Computed values

According to PBEsol with a finer k-mesh on r2SCAN+rVV10 geometries, a shorted capacitor of wurtzite Al0.67Sc0.33N (0001) between Mo(110) electrodes (8 cation planes thick, ordered alloy with zigzag chains of the rarer cation, bcc Mo strained to fit the film, abrupt single-domain model, with 1 N removed and 1 O added for each outermost cation at its top interface) (remark: not checked against measurements) has an up-polarity energy with respect to down polarity of -0.91 J m⁻². At the spin-polarized r2SCAN+rVV10 on geometries relaxed without spin level, a T-phase (P4mm) PbTiO$_3$ (001) layer between two grounded Rh (001) contacts (16 cation planes, lower termination TiO$_2$, upper termination PbO, face-centered cubic Rh epitaxially strained to the film, no intermixing, single domain) (remark: not checked against measurements) shows an up-polarity energy with respect to down polarity of -0.87 J m⁻².